First-principles data

formula, case, method, remark, result
α-GaN, "gallium-vacancy-assisted migration of gallium-site scandium, path: the lowest for long-range travel within one plane, charge -3", HSE06, a rival form or path lies close; not checked against measurements, "minimum eigenvalue of ΔPij = Pij(saddle) − ⟨Pij(ground state)⟩, averaged over orientations, P being the elastic dipole tensor (positive for expansion) -12.9 eV; intermediate principal value of the saddle-point elastic dipole tensor relative to the orientation-averaged ground state (positive = expansive) -0.2 eV; maximum eigenvalue of the elastic dipole difference P_saddle − ⟨Pgs⟩, with ⟨ ⟩ the average over orientations (positive = expansive) 4.8 eV"
B3 AlAs, "arsenic monovacancy, net charge +1 e", r2SCAN, the vacancy's electrons may be shared out unevenly, average net Bader charge of 4 aluminum atoms at a distance of 2.4 Å from the defect centre 1.56 e; average net Bader charge of 12 arsenic atoms at a distance of 4.0 Å from the defect centre -1.97 e